crystal, case, method, remark, result
"Pm-3m LaAlO3(110), distorted by relaxation, on Fm-3m Cu(111)", -, r²SCAN+rVV10, this method missed its lab check, out-of-plane high-frequency dielectric constant of the film 4.47
tetragonal Ti₃Ge(110) on hexagonal AlN(101̄0), -, r²SCAN+rVV10, this method failed a lab check: work of separation, work of separation 2.71 J/m2
"crystalline Ta₃Tc on top of ZrO₂, with 2 interfacial O atoms per nm²", -, DFT (r2SCAN), a learned potential made the glass, workfunction of the detached gate metal 4.838 eV; unrelaxed interfacial separation energy per unit area 3.382 J/m2
Cu in an interstitial site at the interface between NiGe(001) and the Ge(001) substrate, 1.03×10¹⁴/cm², DFT (r2SCAN), another sort of site lies lower; the Fermi level reaches a band edge; an idealized interface; this method failed its lab check, "electron barrier change due to interface doping, ΦBn(doped) − ΦBn(clean) -0.02 eV"
Mo on an InP(001) substrate, -, r²SCAN with HSE06 band edges, this method failed a lab check: a barrier's change between two contacts on one III–V crystal; this method failed a lab check: a barrier's change between two nitrides or other such compounds on Si or Ge, Schottky barrier height for electrons 0.33 eV; Schottky barrier height for holes 1.01 eV
"crystalline V₃Zr on top of HfSiO₄, with 2 interfacial O atoms per nm²", -, DFT (r2SCAN), a learned potential made the glass, workfunction of the detached gate metal 3.445 eV; unrelaxed interfacial separation energy per unit area 2.450 J/m2
"Sr₅Si₃ on a Si(001) substrate, with Te segregated at the interface", -, r²SCAN with HSE06 band edges, this method failed its lab check, Schottky barrier height for electrons 0.36 eV; Schottky barrier height for holes 0.76 eV
zircon-type HfSiO₄(101) covered by tetragonal Si₃Ge(112) [diamond structure (110)], -, r²SCAN+rVV10 with HSE06 band edges, -, valence-band edge of Si₃Ge above that of HfSiO₄ 3.14 eV; conduction-band edge of Si₃Ge above that of HfSiO₄ -3.32 eV
Fm-3m Ca(110) on Fd-3m MgSc2S4(110), -, r²SCAN+rVV10, this method failed a lab check: work of separation, work of separation 1.44 J/m2
"tetragonal InGaP₂(112) [zincblende (110)] on cubic Ge(110), fit 2", -, r²SCAN+rVV10, -, work of separation 2.14 J/m2; shortest interfacial contact distance 2.36 Å; interfacial dipole step Δ_dip -0.13 eV
I4/mmm Sm2O2Te(103) on I4/mmm Bi2O2Se(103), -, r²SCAN+rVV10 with HSE06 band edges, 4f levels left out, valence-band edge of Sm₂O₂Te above that of Bi₂O₂Se 0.81 eV
"crystalline W₃AlN₄ on top of ZrO₂, with 4.5 interfacial O atoms per nm²", -, r²SCAN with HSE06 band edges, a learned potential made the glass; doubtful, Schottky barrier height for holes 3.824 eV
hexagonal TaSi₂(0001) on hexagonal Mo₂GaC(0001), -, r²SCAN+rVV10, -, work of separation 5.20 J/m2; shortest interfacial contact distance 2.47 Å; contact potential difference Φ(TaSi₂) − Φ(Mo₂GaC) -0.51 eV
amorphous Mg2Nb2O7 on GaN, -, dielectric-dependent PBE0, a learned potential made the glass, computed band gap of the dielectric 5.680 eV
RuAl(110) on a Hf-terminated SrHfO₃(010) (orthorhombic perovskite type) substrate, -, r²SCAN+rVV10, this method failed a lab check: a work of adhesion's change between two substrates, work of separation 1.44 J/m2; interfacial work of adhesion (bounded above by 2γ of the metal) 1.44 J/m2; Young–Dupré contact angle 118 degrees
GaAs0.9375P0.0625/Al0.4375Ga0.5625As on GaAs(001), -, HSE06 with spin–orbit coupling, -, conduction-band edge of Al₀.₄₃₇₅Ga₀.₅₆₂₅As above that of GaAs₀.₉₃₇₅P₀.₀₆₂₅ 0.331 eV; valence-band edge of GaAs₀.₉₃₇₅P₀.₀₆₂₅ above that of Al₀.₄₃₇₅Ga₀.₅₆₂₅As 0.230 eV; computed bandgap of GaAs₀.₉₃₇₅P₀.₀₆₂₅ 1.354 eV; computed bandgap of Al₀.₄₃₇₅Ga₀.₅₆₂₅As 1.916 eV
trigonal Ca(OH)₂(0001) on bcc Mo(110), -, r²SCAN+rVV10, an idealized interface; this method failed its lab check, relaxed-ion interfacial 1/C -6.5 m²/F; added EOT (electronic + ionic response) -2.2 Å
tetragonal AgYTe₂(001) covered by cubic Sc₄C₃(100), -, r²SCAN+rVV10 with HSE06 band edges, -, valence-band edge of Sc₄C₃ above that of AgYTe₂ 1.11 eV; conduction-band edge of Sc₄C₃ above that of AgYTe₂ 0.64 eV
NiAl(110) on a Zr-terminated SrZrO₃(010) (orthorhombic perovskite type) substrate, -, r²SCAN+rVV10 with HSE06 band edges, -, Schottky barrier height for electrons 1.92 eV
SnS/MoSe₂ bilayer, -, r²SCAN+rVV10 with HSE06 band edges, -, conduction-band edge of SnS above that of MoSe₂ 0.775 eV
VIr3 on AlAs(001), -, DFT (r2SCAN), -, interfacial energy γ 0.80 J/m2
P-3m1 CaZn2As2(0001) on F-43m BeSe(110), -, r²SCAN+rVV10 with HSE06 band edges, -, valence-band edge of CaZn₂As₂ above that of BeSe 1.50 eV; conduction-band edge of CaZn₂As₂ above that of BeSe -0.62 eV
Fm-3m YSb(100) on I4/m CsAgO(110), -, r²SCAN+rVV10, this method failed a lab check: work of separation, work of separation 0.54 J/m2
Mo0.25W0.75Te2 on PtTeS, -, r²SCAN+rVV10 with HSE06 band edges, "unreliable, as it has next to no gap; this method failed a lab check: barrier for holes", valence-band edge of PtTeS above that of Mo₀.₂₅W₀.₇₅Te₂ -1.130 eV